{"formula": "wurtzite GaN", "sg": "P63mc", "case": "complex formed by Al on the Ga site and Be on the Ga site, charge -1, atom: Be with 4 N at 1.82 to 1.85 Å, part of the defect", "xc": "r2SCAN ΔSCF", "remark": "such values missed their lab check, which had only other elements; functionals differ on Be's initial-state shifts", "initial-state Be 1s binding-energy shift with respect to the Be_Ga defect with charge -1 [eV]": 0.07, "final-state contribution to the Be 1s core-level shift relative to Be on the Ga site in charge state -1 [eV]": 0.00}
{"formula": "α-BeO", "case": "complex formed by an O vacancy and the H interstitial, charge -1, atom: Be with 1 H at 1.36 Å and 3 O at 1.70 to 1.81 Å, 1.4 Å from the defect", "xc": "r2SCAN ΔSCF", "remark": "such values missed their lab check, which had only other elements; functionals differ on Be's initial-state shifts", "initial-state Be 1s binding-energy shift with respect to the pristine crystal [eV]": -0.55, "final-state relaxation contribution to the Be 1s BE shift from the perfect-lattice value [eV]": -0.86}
{"formula": "hexagonal BN", "case": "complex formed by Be on the B site and the H interstitial, at the measured lattice, charge 0, atom: Be with 3 N at 1.53 to 1.65 Å, part of the defect", "xc": "r2SCAN ΔSCF", "remark": "such values missed their lab check, which had only other elements; functionals differ on Be's initial-state shifts", "initial-state Be 1s binding-energy shift with respect to the Be_B defect with charge -1 [eV]": 2.17, "final-state contribution to the Be 1s core-level shift relative to Be on the B site in charge state -1 [eV]": -0.04}